DFT results

compound; symmetry; case; expt.; method; remark; result
MgBa4Te5; No. 139; -; -; PBEsol; doubtful; "average high-frequency dielectric constant 6.985; polarization-averaged long-wavelength refractive index 2.643"
Cs3PS3; R3m; +0.75% uniaxial strain along [1-100]; -; r²SCAN; -; "softest optical mode frequency at q = 0 (negative if unstable) 39.69 cm⁻¹; average high-frequency dielectric constant 3.672; polarization-averaged long-wavelength refractive index 1.916"
AlBN2; Pmn21; at 12 GPa; -; LAK; -; theoretical bandgap energy 5.40 eV
Ba2Sr2InGa3Al4; I4mm; -; -; PBEsol; -; atomic volume 26.5 Å³/atom
SnSi9; No. 44; -; -; PBEsol; without LO-TO splitting; highest phonon wavenumber at q = 0 (without LO–TO splitting) 498 cm⁻¹
MgSiP2O8; No. 12; -; -; PET-OMAD-S (machine-learned potential); without LO-TO splitting; highest phonon wavenumber at q = 0 (without LO–TO splitting) 1223 cm⁻¹
WGe2; I4/mmm; -0.75% uniaxial strain along [100]; -; BEEF-vdW; -; softest optical mode frequency at q = 0 (negative if unstable) 166.2 cm⁻¹
Nb6CN5; No. 162; -; -; PET-MAD-S 1.6 (machine-learned potential); -; softest optical mode frequency at q = 0 (negative if unstable) 173.5 cm⁻¹
Y2O2ClI; No. 99; -; -; HSE06; -; theoretical lowest direct bandgap 4.823 eV
Sr4SbAs3H4; No. 8; -; -; r²SCAN; -; "hole eff. mass (directional harmonic avg.) 0.286 m0; Γ-point frequency of the computational cell's topmost phonon branch 1994 cm⁻¹; alloy formation enthalpy from the P21/m parent compounds SrAsH and SrSbH 12.02 meV/atom"
VNbMgO2F8; No. 8; +3.6% uniaxial strain along [100]; -; rVV10; without LO-TO splitting; highest phonon wavenumber at q = 0 (without LO–TO splitting) 1064 cm⁻¹
zinc-blende BeO; -; -1.5% biaxial strain in the (001) plane; "unstrained BeO (P63mc): thermal conductivity 2.5 W/(cm K) (approximate), thermal conductivity 272 W/(m K) (300 K, 99.5% BeO); unstrained BeO (bromellite, P63mc): thermal conductivity 370 W/(m K) (in the basal plane)"; r²SCAN; -; "softest optical mode frequency at q = 0 (negative if unstable) 719.9 cm⁻¹; orientation-averaged phonon thermal conductivity at 300 K 464.9 W/m-K; κ_ph(300 K) perpendicular to the c axis 468.1 W/m-K; κ_ph ∥ c at 300 K 458.6 W/m-K; mean phonon thermal conductivity κ_ph at 300 K, excluding phonon-isotope scattering 478.4 W/m-K"